{"formula": "TiF4 + Al(CH3)3 → Ti(CH3)F3 + Al(CH3)2F ligand-exchange transition state in the gas phase", "case": "singlet path, step 2 of 2", "xc": "ωB97X-D3(BJ)", "Ti–F distance (bond broken in the reaction) [Å]": 2.23, "MBO of the Ti–F bond that breaks in the reaction": 0.23, "Al–C distance (bond broken in the reaction) [Å]": 3.28, "MBO of the Al–C bond that breaks in the reaction": 0.05, "r_Ti–C (bond formed during the reaction) [Å]": 2.07, "Mayer bond order (MBO) of the Ti–C bond created during the reaction": 1.11}
{"formula": "RuO2 adsorbed on Al-terminated RuAl(100)", "xc": "rev-vdW-DF2", "remark": "this method missed its lab check on binding energies", "harmonic-oscillator adsorption free energy at 10 Pa, 200 °C [eV]": -4.95, "harmonic-oscillator adsorption free energy at 10 Pa, 300 °C [eV]": -4.68, "harmonic-oscillator adsorption free energy at 10 Pa, 400 °C [eV]": -4.42}